Simulation summary

rSCAN gives WC (tungsten carbide) (F-43m, no. 216) a formation energy of 0.43 eV/atom. In the lab, WC (P-6m2) shows a formation enthalpy of -39 kJ/mol (298 K).
HSE06 predicts that ZnIn4P4Se (R3m) has a calculated bandgap energy of 1.41 eV.
r2SCAN predicts that InAlBi2 (Amm2) has a calculated bandgap energy of 0.00 eV.
r2SCAN gives MgCd2Sn2S5 (magnesium cadmium tin sulfide) (R-3m, no. 166) a calculated bandgap energy of 0.53 eV.
r2SCAN+rVV10 predicts that Hf2MoSe3Te3 (P3m1, no. 156) (on the lattice of MoW2Se3Te3) has an electronic DOS in a window of about ±0.2 eV centered on the Fermi energy of 0.292 states/eV per atom.
HSE06 predicts that BiScNa2Se2S2 (P2/m, no. 10) has a volume of 23.6 A^3/atom.
MACE-MPA-0 (machine-learned potential) predicts that GeZr3O8 (P-4m2, no. 115) has a frequency of the lowest Γ-point optical mode (negative values denote imaginary frequencies) of -136.7 cm⁻¹.
PBEsol predicts that Ga3PdPt2LaCa2 (Amm2, no. 38) (at 3 GPa) has an electronic DOS in a window of about ±0.2 eV centered on the Fermi energy of 0.540 states/eV per atom.
LDA gives USbS (P4/nmm, no. 129) a formation energy of -0.89 eV/atom.
r2SCAN+rVV10 gives PdTa2Te5Se (Cm) a crystal density of 8.146 g/cc, a mean nearest-neighbour (NN) spacing of 2.666 angstrom, a unit-cell parameter a of 13.66 angstrom, a cell length b of 3.561 angstrom, a lattice constant c of 11.21 angstrom and a conventional unit-cell parameter β of 117.6 °.
r2SCAN gives Sr2CuZn2Sb3 (strontium copper zinc antimonide) (P63/mmc, no. 194) (at 0.5 GPa) a volume of 26.6 A^3/atom.
AFQMC gives K2CN2 (C2/m, no. 12) an atomization energy per atom of 4.322 eV/atom.
r2SCAN gives IrPtNi3Al5 (P4mm) (-1.2% biaxial strain in the (001) plane) an electronic DOS in a window of about ±0.2 eV centered on the Fermi energy of 0.327 states/eV per atom, a total energy per atom referenced to zero strain of 2.059 meV per atom and a direction-averaged in-plane stress σip (positive for tension) of -1.867 GPa.
PET-OMat-S (machine-learned potential) gives the Fe-Co-Pd compound Fe10CoPd (P-1, no. 2) a Hill-averaged shear modulus GH of 72.91 GPa, a VRH Young's modulus of 190.1 GPa, a Poisson's ratio (Voigt–Reuss–Hill average) of 0.303, a longitudinal wave velocity of the polycrystalline aggregate of 5.563 km/s, a shear sound speed (polycrystalline) of 2.955 km/s and an elastic Debye temperature θD of 429.5 K.
MACE-MPA-0 (machine-learned potential) gives the Re-Pd-Au compound RePd6Au2 (C2/m, no. 12) (remark: without LO-TO splitting) a maximum zone-center phonon frequency (no LO-TO splitting) of 180 cm⁻¹.
MACE-MPA-0 (machine-learned potential) gives TaRu6Al5 (Cmmm) a formation energy of -0.70 eV/atom.
HSE06 gives TiNbSn2As2 (P4mm) a formation energy of -0.24 eV/atom.
LDA gives the U-Pt-Ga compound UPtGa5 (P4/mmm, no. 123) a formation energy of -0.43 eV/atom.
SCAN predicts that Mg2RhCuO6 (R3) (remark: doubtful: it includes the strain energy of another functional's geometry) has a formation energy of -1.62 eV/atom.
r2SCAN predicts that ZrTa2SiC4 (R3m) has a unit-cell parameter a of 3.141 angstrom, a lattice constant c of 30.81 angstrom, a crystal density of 10.02 g/cc and a mean nearest-neighbour (NN) spacing of 2.179 angstrom.
HSE06 gives SiC (P3m1, no. 156) a calculated bandgap energy of 1.82 eV. Experimentally, SiC (4H, P63mc) has a band gap of 3.25 eV (298 K).
PET-OMat-S (machine-learned potential) gives CrSn2O6 (chromium tin oxide) (P42/mnm, no. 136) a compression modulus of 183 GPa.
PBEsol gives EuCo4P3 (europium cobalt phosphide) (P4/mmm, no. 123) a crystal density of 7.553 g/cc, a mean nearest-neighbour (NN) spacing of 2.277 angstrom, a unit-cell parameter a of 3.643 angstrom, a lattice constant c of 7.963 angstrom and a mean bond length between the Co site and its 9 nearest neighbours of 2.406 angstrom.
PET-OMAD-S (machine-learned potential) gives Y2Zn2Pb (P4/mbm) an elastic stiffness coefficient c44 of 48.27 GPa, a Poisson's ratio (Voigt–Reuss–Hill average) of 0.251, a longitudinal wave velocity of the polycrystalline aggregate of 3.833 km/s, a shear sound speed (polycrystalline) of 2.210 km/s and an elastic Debye temperature θD of 258.6 K.